ZnGa2SiN4 (I-42m, tetragonal) | hybrid DFT (HSE06) | calculated smallest valence-to-conduction band separation at the same k-point 3.94 eV | mass density 5.56 g/cm³ | energy relative to the most stable decomposition products 13 meV atom⁻¹
AgP8I (Pm, monoclinic) | hybrid DFT (HSE06) | calculated smallest valence-to-conduction band separation at the same k-point 1.15 eV | bandgap calculated with spin–orbit coupling (SOC) 1.13 eV
SrGa2As2 (R-3m, rhombohedral) | hybrid DFT (HSE06) | calculated smallest valence-to-conduction band separation at the same k-point 0.20 eV
Rb2PbGeBr6 (Pc, monoclinic) | hybrid DFT (HSE06) | calculated smallest valence-to-conduction band separation at the same k-point 2.86 eV